| Crystal | Space group | Case | Functional | Plasma frequency of the Drude term [eV] |
|---|---|---|---|---|
| Ni3Si | Pm-3m | - | r2SCAN, from the optical spectrum | 1.99 |
| Er4SiTe3 | Cmmm | - | r2SCAN, from the optical spectrum | 3.58 |
| ZnGa5O8 | F-43m | - | r2SCAN, from the optical spectrum | 2.99 |
| ThFe2Al10 | Cmcm | - | r2SCAN, from the optical spectrum | 2.07 |
| V5SiB2 | I4/mcm | - | r2SCAN, from the optical spectrum | 3.04 |
| Sc2Co3Si | P6_3/mmc | - | r2SCAN, from the optical spectrum | 2.19 |
| L12 TiIr3 | Pm-3m | - | r2SCAN, from the optical spectrum | 6.04 |
| Sc5SbSe4 | Immm | - | r2SCAN+rVV10, from the optical spectrum | 4.74 |
| Cr2AlB2 | Cmmm | - | r2SCAN, from the optical spectrum | 2.84 |
| La4GeTe3 | Cmmm | - | r2SCAN+rVV10, from the optical spectrum | 3.18 |
| Ta4FeGa | P3m1 | - | r2SCAN, from the optical spectrum | 2.47 |
| B2 ScZn | Pm-3m | wavelength: 555, thickness: 200 | PBEsol, from the optical spectrum | 4.50 |
| ScSn3 | Pm-3m | - | r2SCAN, from the optical spectrum | 7.30 |
| LaNbGe3 | P6_3/mmc | - | r2SCAN+rVV10, from the optical spectrum | 3.19 |
| Ti5CN4 | R-3m | - | r2SCAN, from the optical spectrum | 6.51 |
| Cu3Be | P4/mmm | - | r2SCAN, from the optical spectrum | 8.47 |